InGaZnO4 (amorphous), In atom (neighbours O at 2.09, 2.12, 2.19, 2.20 and 2.20 Å; nearest metal Ga at 2.92 Å; 6.23 Å from the defect) at an O vacancy holding one H (charge 0; as H on metal; the missing O was bonded to 1 In, 1 Ga and 1 Zn; nearest metals Ga at 1.8 Å, Zn at 2.1 Å, In at 2.5 Å, Zn at 2.7 Å and Zn at 3.2 Å) / LAK on r2SCAN geometries (remark: not checked against measurements; a learned potential made the glass; it may ionize in a larger cell; the isotropic part lacks core polarization; this form is never the stable one in HSE06) / ¹¹⁵In Fermi contact hyperfine coupling: 80.0 MHz / ¹¹⁵In HFCC (smallest-magnitude principal component): 79.0 MHz / ¹¹⁵In HFCC (intermediate-magnitude principal component): 80.0 MHz / ¹¹⁵In HFCC (largest-magnitude principal component): 81.0 MHz